Calculated properties

[MACE-MPA-0 (machine-learned potential)] PdRb₂AsP (P2₁/m, No. 11): incompressibility = 23 GPa